Simulation summary

Compound	System	Theory	Remark	log₁₀ of the uptake-rate ratio of TiN(100) to Si₃N₄ at 250 °C	log₁₀ of the uptake-rate ratio of TiN(100) to Si₃N₄ at 350 °C
bare TiN(100) substrate compared with an amorphous Si₃N₄ substrate exposing 4.3 NH₂ and 4.3 NH sites per nm²	initial uptake of (2,4-dimethylpentadienyl)(ethylcyclopentadienyl)ruthenium after the inhibitor butanal (100 Pa; a layer with a one-molecule gap in each cell wherever it stays), precursor at 10 Pa	transition-state theory on rev-vdW-DF2//r²SCAN+rVV10 (no better than guessing on published processes)	this method missed its lab check on sticking probabilities; first steps on ideal surfaces, not a film's selectivity; one patch of a glass that a learned potential made; the slab has a lower form; this approach missed its lab check on selectivity; uptake on Si3N4 may be too low; uptake on TiN(100) may be too low	-35.0	-30.4